{"compound": "Fe2SbAsS2", "space_group": "#7", "system": "(010)-oriented surface, thickness t = 5.8 Å", "method": "PBE", "remark": "doubtful", "average nearest-neighbour interatomic distance [angstrom]": 2.255, "film thickness measured between the outermost atomic centers [angstrom]": 4.736, "closest atom–atom distance [angstrom]": 2.137}
{"compound": "Sr2HfO4", "space_group": "#55", "system": "(010)-oriented surface, thickness t = 5.2 Å", "method": "PBE", "average nearest-neighbour interatomic distance [angstrom]": 2.166, "film thickness measured between the outermost atomic centers [angstrom]": 3.624, "closest atom–atom distance [angstrom]": 2.073}
{"compound": "ordered Hf0.5Zr0.5O2", "space_group": "#119", "system": "(100)-oriented surface, thickness t = 8.0 Å", "method": "PBE", "average nearest-neighbour interatomic distance [angstrom]": 2.002, "film thickness measured between the outermost atomic centers [angstrom]": 6.282, "closest atom–atom distance [angstrom]": 1.942}
{"compound": "Ni2GeSi", "space_group": "P21/m", "system": "(001) surface, 5.7 Å film", "method": "PBEsol", "average nearest-neighbour interatomic distance [angstrom]": 2.279, "film thickness measured between the outermost atomic centers [angstrom]": 4.416, "closest atom–atom distance [angstrom]": 2.250}